Simulation summary

According to GFN1-xTB (tight binding), bulk Janus 3R-MoSSe ([112̄0] axis strained by +2%, remaining dimensions unchanged) has a harmonic average of the effective mass of holes over crystal directions of 1.139 m_0, a strain-induced change in total energy of 3.148 meV per atom and a uniaxial stress (tension positive) of 2.624 GPa.
According to SevenNet-0 (machine-learned potential), ScLuTe₂ (R3̄m) has a C44 of 40.76 GPa, a Poisson's ratio (Voigt–Reuss–Hill average) of 0.349, a v_L (polycrystal) of 3.332 km s⁻¹, a transverse acoustic velocity v_T in polycrystalline form of 1.606 km s⁻¹ and a Debye temperature Θ_D from the average sound velocity of 179.9 K.
At the SevenNet-0 (machine-learned potential) level, ordered Si₀.₅Ge₀.₂₅Sn₀.₂₅ (P3m1) (ε_biax = -2% in the (0001) plane) shows a strain-induced change in total energy of 6.920 meV per atom and an average in-plane stress (σ_xx + σ_yy)/2 (tensile > 0) of -2.329 GPa.
At the SevenNet-0 (machine-learned potential) level, Au3Cu5In8 (P-3m1) shows an E_form of -0.09 eV/atom.
At the DFT (PBEsol) level, CsAu3NI (P3m1) (remark: doubtful: the gap is so narrow that the bands may be crossed or inverted) shows a theoretical smallest valence-to-conduction band gap at the same k-point of 0.246 eV.
According to r²SCAN+rVV10, Lu₂PCl₂Br (P2/m) (using the Sc₂PCl₂Br cell parameters) has a theoretical energy gap of 1.87 eV.
At the DFT (PBE) level, Sn₂NiAg₅ (Pmmn) (remark: doubtful: it includes the strain energy of another functional's geometry) shows an E_form of 0.08 eV/atom.
At the DFT (PBEsol) level, CuMg₅O₆ (Cmmm) shows a magnetic moment of 0.04 μB/atom.
According to HSE06@PBE, ZnCd₂Te₃ (Imm2) ((010) plane strained biaxially by -3%, remaining dimensions unchanged) has a theoretical smallest valence-to-conduction band gap at the same k-point of 1.750 eV.
At the SevenNet-0 (machine-learned potential) level, SnTiCa₂O₆ (I4/m) (under an applied pressure of 8 GPa) shows an atomic volume of 11.7 Å³ per atom.
At the TPSS level, tetragonal lead titanate (+1.6% [110] uniaxial strain) shows a theoretical energy gap of 1.70 eV.
According to DFT-LDA, rutile TiO2 (P42/mnm) (remark: without LO-TO splitting) has a maximum zone-center phonon frequency (no LO-TO splitting) of 825 1/cm. As measured, it has a highest zone-centre phonon of 826 cm⁻¹ (rutile, B2g, highest Raman-active mode).
According to GFN1-xTB (tight binding), SnSi5C6 (P3m1) has an atomic volume of 11.6 Å³ per atom.
According to DFT (PBE), RbGaF4 (I-4m2) (on the lattice of CsGaF4) has a theoretical smallest valence-to-conduction band gap at the same k-point of 5.018 eV.
According to DFT (r2SCAN), W3Mo5N8 (P3m1) (+0.8% uniaxial strain along [0001]) has an atomic volume of 10.1 Å³ per atom.
According to PET-OMAD-S+D3(BJ) (machine-learned potential), sodium carbonate (C2/m) (ε_biax = +1% in the (010) plane) has a strain-induced change in total energy of 0.695 meV per atom and an average in-plane stress (σ_xx + σ_yy)/2 (tensile > 0) of 0.961 GPa.